Crystal, Symmetry, Case, Functional, Remark, Result
ScGe2, Cmcm, "r2SCAN structure, axes c < a < b", r²SCAN + Boltzmann transport with a constant mean free path, not checked against measurements, "transverse orbital magnetoresistance Δρ/ρ at Bλ = 100 T nm (averaged over three axes) 1.7 %; transverse orbital magnetoresistance Δρ/ρ at Bλ = 1000 T nm (averaged over three axes) 38 %; orbital magnetoresistance with field parallel to current (average of three axes, B times mean free path = 100 T nm) 0.85 %; orbital magnetoresistance with field parallel to current (average of three axes, B times mean free path = 1000 T nm) 18 %"
amorphous In-Ga-Zn oxide (In:Ga:Zn = 3:1:2), -, "O atom (bonded to 3 In and 1 Zn at 1.95 to 2.31 Å), defect-free, quenched sample 5", r²SCAN with semicore states, such values missed their lab check; a learned potential made the glass, ¹⁷O quadrupolar coupling constant C_Q 2.24 MHz
atomic F adsorbed on Si-terminated C54-TiSi2(111) precovered with 8.8 Si per nm², -, 1.36 nm² cell, RPBE//rev-vdW-DF2, the same calculation in rev-vdW-DF2 missed its lab check on clean surfaces, "E_ads (negative if bound) -4.64 eV; change in adsorbate binding energy from the clean surface (positive = weakened, negative = strengthened) 0.03 eV"
the gas-phase dissociative electron attachment e⁻ + TaF3Cl2 → TaF3Cl + Cl⁻, -, -, B2GP-PLYP-D3(BJ)//ωB97X-D3(BJ), not checked against measurements, thermochemical threshold at 0 K 0.71 eV
inward diffusion of O at the Si-terminated CoSi2(111) surface, -, "2.0 O atoms/nm², from its most stable site up to 2.58 Å deep to that 2.58 to 5.16 Å deep", BEEF-vdW + harmonic transition-state theory on rescaled rev-vdW-DF2 geometries and vibrations, not checked against measurements; the thin clean slab is slightly more stable with its upper planes slid, common logarithm of the first-order rate constant (s⁻¹) at 200 °C 4.9; common logarithm of the first-order rate constant (s⁻¹) at 300 °C 6.3; common logarithm of the first-order rate constant (s⁻¹) at 400 °C 7.3
amorphous InGaZnO4, -, "Zn atom (bonded to 4 O; 1.82 Å from the defect) at an O vacancy (charge 0; the missing O was bonded to 1 In and 3 Zn; nearest metals Zn at 1.6 Å, In at 1.7 Å, Zn at 1.8 Å, Zn at 2.8 Å and Zn at 3.3 Å)", HSE06 on r²SCAN geometries, such values missed their lab check; a learned potential made the glass; includes a lasting rearrangement of the glass, ⁶⁷Zn NQCC (C_Q) -18.9 MHz
Si4O5N2 on Si(001), -, "Si dangling bond (backed by three Si, a centre of the Pb family) near the interface, 0.9 Å into the Si from interface 1, Fermi level at the VBM of Si, against H2 molecules", r2SCAN meta-GGA, one site in one model; not checked against measurements, "defect formation energy from the H-passivated site, charge state 0 0.87 eV; defect formation energy from the H-passivated site, charge state -1 1.70 eV"
bare Ru(0001) surface, -, "reaction Ru(chd)(CO)3 → Ru(chd)(CO)2* + CO* (Ru(chd)(CO)3 = tricarbonyl(1,3-cyclohexadiene)ruthenium) at a full inhibitor layer of ethanol (bound by EtOH → C2H5O* + ½ H2; 5.7 per nm²), less one molecule per cell,, 1.57 nm² surface unit cell, gas-phase pressure of 10 Pa", transition-state theory on r²SCAN+rVV10, "not checked against measurements; from a constrained structure, not a true saddle; the inhibitors move aside, over an unknown barrier; the rate leaves out the wait in a deeper state, so may be far too fast; the top may be a constrained point on the way into the layer; with estimated vibrations", "log10(r_net / s⁻¹) per site at 150 °C, competing reactions neglected -5.6; log10(r_net / s⁻¹) per site at 250 °C, competing reactions neglected -5.2; log10(r_net / s⁻¹) per site at 350 °C, competing reactions neglected -4.9"
gaseous FeH(CO)4, -, name: tetracarbonylhydridoiron, ωB97X-D3(BJ), -, Fe-H internuclear distance 1.526 Å; min. Fe-C distance (centre to ligand) 1.823 Å; longest Fe–C distance from the central atom to a ligand 1.837 Å; smallest angle subtended at iron by two bonded carbon atoms 98 degrees; θ_max(C–Fe–C) 152 degrees; narrowest C–Fe–H angle 79 degrees
fluorite calcium difluoride, -, N(i), DD-RSH-CAM, a lower state may be missing; the guest may have taken a host atom's site; a further charge may be stable; this method missed its lab check, lowest charge state that is stable -3 e
a-InGaZnO (In:Ga:Zn = 4:1:1), -, "12 O atoms (those within 4 Å of the defect) at an O vacancy (charge +2; the missing O was bonded to 2 In, 1 Ga and 1 Zn; nearest metals Ga at 2.3 Å, In at 2.3 Å, In at 2.5 Å, Zn at 2.7 Å and In at 3.6 Å)", r2SCAN meta-GGA, "not checked against measurements; a learned potential made the glass; includes a lasting rearrangement of the glass; without the cell's charged background, about 0.2 eV higher per unit of positive charge", average initial-state O 1s core-level binding energy shift relative to the same atoms in the defect-free structure 0.16 eV
tetragonal (P42/nmc) ZrO2 with Ce on 12.5% of the cation sites, -, "clamped to the polar phase's (111) plane at -2% biaxial strain, in its own lowest orientation, one quasi-random Zr28Ce4O64 cell", DFT-LDA, the same calculation in r2SCAN+rVV10 missed its lab check, "εr^S (static, mean) 36.7; out-of-plane static dielectric constant (constant strain, fourfold axis ~55° from the surface normal) 44.5; smallest principal component of the clamped static dielectric tensor 24.0; median principal value of the static relative permittivity tensor, constant strain 34.1; highest principal component of the static clamped-strain permittivity 51.9"
reaction Ir(acac)(CO)2(g) + 3 HCOOH(g) → Ir(s) + 10 CO(g) + 13/2 H2(g), -, acac: acetylacetonate, CCSD(T) with measured sublimation enthalpies, -, ΔH(298 K) of reaction 7.14 eV
defect complex of an oxygen vacancy and an added nitrogen atom near the a-Al2O3/a-InGa3Zn2O8 heterointerface, -, 0.4 Å into the a-Al2O3 from interface 2, HSE06 hybrid DFT, one site in one model; a nearby site is lower; a lower state of another sort isn't counted; not checked against measurements, "dissociation energy for release of a free N atom, defect charge q = 0 in both initial and final states 5.05 eV"
free-standing (001) slab of tetragonal (P42/nmc) HfO2 with 6 cation layers, -, "NH3 adsorbed on both surfaces at 2 per 25 Å² each, indexed to lattice parameters 3.6, 3.6 and 5.2 Å", r²SCAN+rVV10, not checked against measurements; it may have no barrier to the lower form; sensitive to the arrangement of H; only metastable; the k-mesh can miss a band edge, bulk-referenced electron affinity (average of the two surfaces) -0.54 eV
w-aluminium nitride, -, "O(i), charge -1, spin 1/2, about Cs symmetry, nucleus: Al with 1 O at 1.73 Å and 3 N at 1.88 Å, 3.14 Å from the atom with the most spin", DD-PBE0 on HSE06 geometries, this charge is never the stable one, quadrupole coupling constant CQ(²⁷Al) 11.0 MHz; atomic spin population (Voronoi partitioning) 0.000 electrons
Pt atom loss on electron ionization of gas-phase Pt(OAc) (giving rearranged OAc⁺ + 2e⁻), -, -, CCSD(T)//ωB97X-D3(BJ), not checked against measurements; a ground state's spin is unsure, thermochemical threshold at 0 K 10.71 eV
H_i in a-Ga2O3, -, "180-atom model no. 3, EF = E_CBM, chemical potential from ½H2", HISS, a learned potential made the glass; not checked against measurements, "formation energy E^f[X^q] of the lowest-energy site, q = +1 0.02 eV; minimum formation energy across sites in the -1 charge state, excluding non-hydride configurations at -1 -0.15 eV"
gaseous GeF(NH2)3⁺, -, "doublet, cation of: triaminofluorogermane", ωB97X-D3(BJ), -, Ge-F internuclear distance 1.705 Å; min. Ge-N distance (centre to ligand) 1.767 Å; longest Ge–N distance from the central atom to a ligand 1.841 Å; narrowest F–Ge–N angle 105 degrees; largest F–Ge–N bond angle 124 degrees; smallest angle subtended at germanium by two bonded nitrogen atoms 91 degrees
Si(001)-(2×1) surface terminated with hydrogen except at the reaction site, -, "band of the Si-H stretch of SiH2 bonded to C and Cl (2 modes per cell) at the reacting site after the step SiH2Cl2(g) → SiH2Cl* + Cl* (at the two atoms of one dimer (bare Si and bare C)), A_cell = 2.4 nm²", r²SCAN+rVV10, the product may have lower forms, intensity-weighted band center in the harmonic approximation 2177 cm-1; anharmonic wavenumber ν̃_anh (Morse approximation) 2098 cm-1; harmonic vibrational frequency upon H-to-D isotopic substitution 1566 cm-1
methyl-functionalized amorphous SiO2 (model of SiOCH) with 2.8 Si-CH3/nm² and 1.4 OH/nm², -, "NH3 adsorbed on a full inhibitor layer of bis(dimethylamino)dimethylsilane (bound by SiMe2(NMe2)2 + H* → SiC4H12N* + C2H7N; 0.7 per nm²), 1.45 nm² surface unit cell, gas-phase pressure of 10 Pa", transition-state theory on r²SCAN+rVV10, this method missed its lab check on layers' densities and losses; one patch of a glass that a learned potential made; the slab may have a lower form, "lg θeq for molecular adsorption at 250 °C, with no reactions considered -6.9"
a-InGaZnO (In:Ga:Zn = 1:4:1), -, "In atom (neighbours O at 2.08, 2.21, 2.25, 2.27 and 2.30 Å; nearest metal Ga at 2.76 Å; 2.13 Å from the defect) with the most spin in its sphere at an O vacancy (charge +1; the missing O was bonded to 1 In, 2 Ga and 1 Zn; nearest metals In at 2.1 Å, Ga at 2.4 Å, Zn at 2.6 Å, Ga at 2.8 Å and Zn at 3.2 Å)", HSE06 on r²SCAN geometries, not checked against measurements; a learned potential made the glass; this method's Ga and In couplings were 30 to 70% too small in two measured radicals; the isotropic part lacks core polarization; this form is never the stable one in HSE06, Fermi contact term for ¹¹⁵In 3937 MHz; principal ¹¹⁵In hyperfine coupling constant of least magnitude 3842 MHz; ¹¹⁵In hyperfine coupling tensor principal component (intermediate in magnitude) 3847 MHz; principal ¹¹⁵In hyperfine coupling constant of greatest magnitude 4121 MHz
Ir2Al9, P21/c, "r2SCAN structure, axes a < b < c", HSE06 + Boltzmann transport with a constant mean free path, not checked against measurements, "transverse orbital magnetoresistance Δρ/ρ at Bλ = 100 T nm (averaged over three axes) 2.0 %; transverse orbital magnetoresistance Δρ/ρ at Bλ = 1000 T nm (averaged over three axes) 51 %; orbital magnetoresistance with field parallel to current (average of three axes, B times mean free path = 100 T nm) 1.0 %; orbital magnetoresistance with field parallel to current (average of three axes, B times mean free path = 1000 T nm) 23 %"
the gas-phase dissociative electron attachment e⁻ + SnH2(CO) → SnH2⁻ + CO, -, -, r²SCAN-D4//ωB97X-D3(BJ), not checked against measurements, thermochemical threshold at 0 K -0.73 eV
Si–C bond oxidation by H2O2 in aqueous solution for the Si(OSiH3)3-CH3 cluster model of low-k organosilicate glass, -, "3 more waters included explicitly, 1 mol dm⁻³ etchant, oxidation proceeds stepwise", B3LYP-D4/C-PCM, this method missed its lab check, increase in Gibbs energy at 25 °C across the pair of points setting the barrier in ωB97M-V 166.3 kJ/mol
gas-phase reaction [Cu(OEt)]2 → 2 Cu(OEt), -, -, PBE0-D3(BJ), not checked against measurements, heat of dissociation at 298 K 218.3 kJ/mol; ΔS of reaction at T = 298 K and p = 1 bar 191 J/(mol K)
"one vanadium atom on a free-standing, defect-free graphene sheet", -, in its adsorbed configuration, r²SCAN+rVV10, the spin state depends on the k-mesh, "Hirshfeld spin population of V, N↑ − N↓ 3.91 Bohr magnetons; spin moment of the whole cell (N↑ − N↓) 5 Bohr magnetons"
SF4Cl + F⁺ + 2e⁻ channel in the electron ionization of gas-phase SF5Cl, -, -, PBE0-D3(BJ)//ωB97X-D3(BJ), not checked against measurements, thermochemical threshold at 0 K 21.16 eV
SiHSiH⁻ formation by electron attachment to gas-phase Si2H3 with loss of a neutral hydrogen atom, -, parent molecule: disilenyl radical, CCSD(T)//ωB97X-D3(BJ), not checked against measurements, thermochemical threshold at 0 K 1.01 eV
gaseous Nb(NH2)2, -, name: diamidoniobium, CCSD(T)//ωB97X-D3(BJ), not checked against measurements; spin-contaminated, vertical electron affinity (VEA) 0.43 eV; EA_ad 0.54 eV; anion vertical detachment energy 0.51 eV
4H-carborundum, -, "N(C), 4H polytype, charge +1, C3v symmetry, atom: the defect's N, with 4 Si as neighbours", RPBE at r²SCAN's lattice, -, largest wavenumber from the one-atom partial Hessian (rest of the lattice frozen) 593 cm-1
wurtzite zinc(II) oxide, -, "Cr(Zn), charge +2, spin 1, about C3v symmetry, nucleus: Zn with 4 O at 1.94 to 2.11 Å, 3.27 Å from the atom with the most spin, mean of 9 alike", DD-PBE0 on HSE06 geometries, -, ⁶⁷Zn quadrupolar coupling constant CQ 23.9 MHz; atomic spin population (Voronoi partitioning) 0.003 electrons